Computed values

Sn-doped Ru(10-11) (one substitutional Sn in the topmost layer) by r2SCAN+rVV10 on rescaled rev-vdW-DF2 geometries (remark: the same calculation in rev-vdW-DF2 missed its lab check on pure metals) => substitutional energy of Sn at the Ru site (reference states: crystalline α-Sn and Ru) -2.04 eV, segregation energy relative to the equivalent site 4.4 Å below the surface (negative if this site is favored) -2.72 eV
one Pd atom replacing an Ni atom in the topmost plane of the spin-polarized, ferromagnetic Ni(111) surface by RPBE on rescaled rev-vdW-DF2 geometries (remark: the same calculation in rev-vdW-DF2 missed its lab check on pure metals) => ΔE for host + Pd(s) → host with Pd replacing one Ni + Ni(s, ferromagnetic) -0.28 eV, segregation energy relative to the equivalent site 4.0 Å below the surface (negative if this site is favored) -0.50 eV
single Rh dopant replacing a host atom 3.6 Å under the Cu(100) surface by r2SCAN+rVV10 on rescaled rev-vdW-DF2 geometries (remark: the same calculation in rev-vdW-DF2 missed its lab check on pure metals) => E_sub (Rh replacing Cu, solid Rh and Cu as references) -0.01 eV, segregation energy relative to the equivalent site 5.4 Å below the surface (negative if this site is favored) 0.01 eV
one scandium atom incorporated on the molybdenum sublattice of Mo3Si at 2.4 Å below the silicon-terminated (110) face by RPBE on rescaled rev-vdW-DF2 geometries (remark: the same calculation in rev-vdW-DF2 missed its lab check on pure metals) => E_sub (Sc replacing Mo, solid Sc and Mo as references) 0.41 eV, segregation energy relative to the equivalent site 4.1 Å below the surface (negative if this site is favored) 0.30 eV
Ge at an Zr site in a-Ni50Zr50, unweighted average over sites by RPBE on r2SCAN geometries (remark: not checked against measurements; a learned potential made the glass; only 2 sites gave a value) => substitution energy relative to bulk Ge and bulk Zr -0.53 eV
S-substituted ScSi(010) (Sc-terminated, one Sc → S, site depth 2.6 Å), axes c < a < b, S relaxes off the site by rev-vdW-DF2 (remark: this method missed its lab check on pure metals; run without spin, though it may be magnetic) => reaction energy for substituting S for Sc, consuming H2S(g) and releasing H2(g) and Sc(s) 2.14 eV, segregation energy relative to the equivalent site 4.8 Å below the surface (negative if this site is favored) -0.05 eV
Au at an Zr site in a-Ru50Zr50, unweighted average over sites by RPBE on r2SCAN geometries (remark: not checked against measurements; a learned potential made the glass; only 1 site gave a value) => substitution energy relative to bulk Au and bulk Zr 1.08 eV
Ti5Si3(0001) slab with one Ir atom substituted at the Si site 5.1 Å below its Si/Ti-terminated surface by BEEF-vdW on rescaled rev-vdW-DF2 geometries (remark: the same calculation in rev-vdW-DF2 missed its lab check on pure metals; run without spin, though it may be magnetic) => E_sub (Ir replacing Si, solid Ir and Si as references) 0.82 eV
La at an Ta site in a-Ta39Al14N47, unweighted average over sites by RPBE on r2SCAN geometries (remark: not checked against measurements; a learned potential made the glass) => substitution energy relative to bulk La and bulk Ta 0.78 eV
substitutional H on the Ti site 1.3 Å below the Si-terminated C49-TiSi2(021) surface, axes a < c < b, H sits at the side of the vacancy, whose formation is included by BEEF-vdW on rescaled rev-vdW-DF2 geometries (remark: the same calculation in rev-vdW-DF2 missed its lab check on pure metals; the real surface would probably be partly covered by its own adatoms; metastable, as the impurity lies lower away from the site) => replacement energy of Ti by H, with ½ H2(g) as the H source and solid Ti as the Ti reservoir 3.05 eV, segregation energy relative to the equivalent site 4.5 Å below the surface (negative if this site is favored) -0.88 eV
Pd in place of one Ir atom 2.3 Å below the Al/Ir-terminated IrAl(110) surface by RPBE on rescaled rev-vdW-DF2 geometries (remark: the same calculation in rev-vdW-DF2 missed its lab check on pure metals) => E_sub (Pd replacing Ir, solid Pd and Ir as references) 0.06 eV, segregation energy relative to the equivalent site 4.4 Å below the surface (negative if this site is favored) -0.34 eV
substitutional Nb at the Mo site 1.2 Å below the Si-terminated (10-11) surface of hexagonal MoSi2 by r2SCAN+rVV10 on rescaled rev-vdW-DF2 geometries (remark: the same calculation in rev-vdW-DF2 missed its lab check on pure metals) => E_sub (Nb replacing Mo, solid Nb and Mo as references) -0.15 eV, segregation energy relative to the equivalent site 4.6 Å below the surface (negative if this site is favored) 0.01 eV
Na at an Nb site in a-NbN, unweighted average over sites by PBEsol on r2SCAN geometries (remark: not checked against measurements; a learned potential made the glass) => substitution energy relative to bulk Na and bulk Nb 1.89 eV
B on W's site in amorphous W39Si23N38, mean over sites by RPBE on r2SCAN geometries (remark: not checked against measurements; a learned potential made the glass) => substitution energy relative to bulk B and bulk W 0.47 eV
Rh-doped Mo(111) (one substitutional Rh in the topmost layer) by r2SCAN+rVV10 on rescaled rev-vdW-DF2 geometries (remark: the same calculation in rev-vdW-DF2 missed its lab check on pure metals) => E_sub (Rh replacing Mo, solid Rh and Mo as references) -0.60 eV, segregation energy relative to the equivalent site 5.2 Å below the surface (negative if this site is favored) -1.31 eV
In at an Zr site in a-Cu50Zr50, unweighted average over sites by RPBE on r2SCAN geometries (remark: not checked against measurements; a learned potential made the glass; only 1 site gave a value) => substitution energy relative to bulk In and bulk Zr -0.14 eV